First-principles data

1. frohbergite (FeTe2): hybrid DFT (HSE06) calculated minimum direct band gap 1.47 eV
2. hexagonal Ba3BO3As (space group P63/mmc): Boltzmann equation in r²SCAN fractional contribution of intermode tunnelling to κ_ph at T = 300 K from the phonon Boltzmann equation in r2SCAN 7.96 %, lattice thermal conductivity anisotropy κ_max/κ_min at 300 K (r2SCAN) 1.38, mean relative phonon linewidth at 300 K (r2SCAN) 3.5 %
3. rhombohedral PbGeS2 (space group R3m): r²SCAN+rVV10 heat of formation -0.39 eV atom⁻¹
4. orthorhombic CdHg2Te2Se (space group Cmc21): r²SCANh calculated bandgap energy 0.50 eV